Simulation summary

CuCoSe₂ in P4̄2m
functional: r2SCAN
bulk elastic modulus: 39 GPa

K2Ca(SO4)2·H2O in P21/m
functional: r²SCAN+rVV10
bulk elastic modulus: 43 GPa

LaMnSiB₃ in I4/mmm
functional: r2SCAN
bulk elastic modulus: 120 GPa

RbCr₈O₁₆ in P4/n
functional: r2SCAN
bulk elastic modulus: 153 GPa

NaLiTi2H2F12 in C2/c
functional: r2SCAN
bulk elastic modulus: 28 GPa

GdFe₃Be₂ in P6/mmm
functional: r2SCAN
bulk elastic modulus: 109 GPa

Lu₂RuCd in Pm3̄m
functional: r2SCAN
bulk elastic modulus: 96 GPa

HfTiMn₃Si in P6₃mc
functional: r2SCAN
bulk elastic modulus: 108 GPa

Zr₇B₈N₃ in R3m
functional: r2SCAN
bulk elastic modulus: 249 GPa

Ba₂Ge in P4/nmm
functional: r2SCAN
bulk elastic modulus: 21 GPa

TaIr₁₂In₃B₂ in R3m
functional: r2SCAN
bulk elastic modulus: 284 GPa

CaCu₃TiTc₃O₁₂ in R3̄
functional: r²SCAN+U
bulk elastic modulus: 228 GPa

MnSiO3 in R-3
functional: r²SCAN+U
bulk elastic modulus: 203 GPa
measured: MnSiO3 (clinopyroxene P21/c): bulk modulus = 102 GPa

Li₃Pt₆Al in Cmmm
functional: r2SCAN
bulk elastic modulus: 167 GPa

defect chalcopyrite CdGa₂Te₄
functional: r2SCAN
bulk elastic modulus: 30 GPa

Cs₄CuAlTe₄ in I222
functional: r2SCAN
bulk elastic modulus: 15 GPa

TiW₂B₄ in Immm
functional: r2SCAN
bulk elastic modulus: 323 GPa

CuAsO₃ in C2/m
functional: r2SCAN
bulk elastic modulus: 125 GPa

Ti₁₂MnAl₃ in P6̄m2
functional: r2SCAN
bulk elastic modulus: 114 GPa

YAgOTe in P4/nmm
functional: r2SCAN
bulk elastic modulus: 77 GPa

Li₂BeSiO₄ in I4̄
functional: r²SCAN+rVV10
bulk elastic modulus: 121 GPa

SrBr₂ in Pbca
functional: r2SCAN
bulk elastic modulus: 24 GPa

Mg3Mn2O5 in I4/mmm
functional: r²SCAN+U
bulk elastic modulus: 162 GPa

TlGaSe₂ in I4̄m2
functional: r²SCAN+rVV10
bulk elastic modulus: 46 GPa